{"compound": "rhombohedral ordered Ti0.25Hf0.75S1.5Se0.5", "space_group": "R-3m", "method": "HSE06", "remark": "doubtful: it includes the strain energy of another functional's geometry", "heat of formation [eV/atom]": -1.59}
{"compound": "tetragonal ordered AlAs0.8Sb0.2", "space_group": "I-4", "method": "PET-OMAD-S (machine-learned potential)", "heat of formation [eV/atom]": -0.36}
{"compound": "tetragonal Li2LaSi2", "space_group": "P4/mmm", "method": "vdW-DF2", "heat of formation [eV/atom]": -0.39}
{"compound": "cubic Mg2GeSe4", "space_group": "Fd-3m", "method": "mBEEF", "heat of formation [eV/atom]": -0.79}
{"compound": "trigonal CsZnCoH6", "space_group": "P312", "method": "PBEsol", "heat of formation [eV/atom]": -0.16}
{"compound": "tetragonal Hf3Mn2Pd", "space_group": "P4/mmm", "method": "MACE-MPA-0 (machine-learned potential)", "heat of formation [eV/atom]": -0.39}
{"compound": "tetragonal SrPdNiBiSb", "space_group": "P4/nmm", "method": "PET-OMat-S (machine-learned potential)", "heat of formation [eV/atom]": -0.56}
{"compound": "rhombohedral Pb3Sn2S2Te3", "space_group": "R3m", "method": "PET-OMat-S (machine-learned potential)", "heat of formation [eV/atom]": -0.40}
{"compound": "rock-salt aluminium antimonide", "method": "PET-OMat-S (machine-learned potential)", "heat of formation [eV/atom]": 0.08, "experiment": "AlSb (sphalerite, F-43m): formation enthalpy = -12.44 kcal/mol, or -0.2697 eV/atom (298 K, extrapolated from 800 K with constant ΔCp, solid-electrolyte emf)"}
{"compound": "Pb3SnSe4", "space_group": "C2/m", "method": "r2SCAN", "heat of formation [eV/atom]": -0.61}
{"compound": "monoclinic Ca4Ni4Pb", "space_group": "C2/m", "method": "MACE-MPA-0 (machine-learned potential)", "heat of formation [eV/atom]": -0.19}
{"compound": "CdHgZn3Te5", "space_group": "R3m", "method": "MACE-MPA-0 (machine-learned potential)", "heat of formation [eV/atom]": -0.42}
{"compound": "hexagonal TiWAlC", "space_group": "P-6m2", "method": "r2SCAN", "heat of formation [eV/atom]": -0.50}
{"compound": "VCo5Al2", "space_group": "R-3m", "method": "HSE06", "remark": "doubtful: it includes the strain energy of another functional's geometry", "heat of formation [eV/atom]": -0.21}
{"compound": "V3Al", "space_group": "P63/mmc", "method": "LDA", "remark": "doubtful: it includes the strain energy of another functional's geometry", "heat of formation [eV/atom]": -0.03}
{"compound": "NiAgRu3", "space_group": "Cm", "method": "MACE-MPA-0 (machine-learned potential)", "heat of formation [eV/atom]": 0.32}
{"compound": "orthorhombic zirconium monosilicide (ZrSi)", "space_group": "Cmmm", "method": "r2SCAN+rVV10", "remark": "doubtful: it includes the strain energy of another functional's geometry", "heat of formation [eV/atom]": -0.59, "experiment": "ZrSi (phase not stated): formation enthalpy = -35.4 kcal/mol (298 K)"}
{"compound": "orthorhombic MnPtBi2O8", "space_group": "Cmmm", "method": "optPBE-vdW", "remark": "doubtful: it includes the strain energy of another functional's geometry", "heat of formation [eV/atom]": -1.13}
{"compound": "Ti2TaNi", "space_group": "Ama2", "method": "HSE06", "remark": "doubtful: it includes the strain energy of another functional's geometry", "heat of formation [eV/atom]": -0.13}
{"compound": "tetragonal ZrAgGe2", "space_group": "P4/nmm", "method": "HSE06", "heat of formation [eV/atom]": -0.41}
{"compound": "orthorhombic Ir2PtNi", "space_group": "Pmm2", "method": "PBEsol", "heat of formation [eV/atom]": 0.00}
{"compound": "VFe3", "space_group": "I4/mmm", "method": "r2SCAN", "remark": "doubtful", "heat of formation [eV/atom]": -0.02}
{"compound": "trigonal ordered W0.5Mo0.5Se0.5Te1.5", "space_group": "P3m1", "method": "r2SCAN+rVV10", "heat of formation [eV/atom]": -0.30}
{"compound": "tetragonal Nb2Rh2TlSb", "space_group": "I-42d", "method": "MS2", "remark": "doubtful: it includes the strain energy of another functional's geometry", "heat of formation [eV/atom]": -0.36}